First-principles data

## Ba2MgAg7 in P-4m2, neutral Mg-on-Ba antisite, 30-atom cell
r²SCAN results
D(E) averaged from about 0.4 eV below to about 0.4 eV above E<sub>F</sub>: 0.376 states/eV per atom

## CsFeGaF6 in P312, (11-20) surface, 8.1 Å film
GGA-PBEsol results
conduction band minimum below the vacuum level: 3.89 eV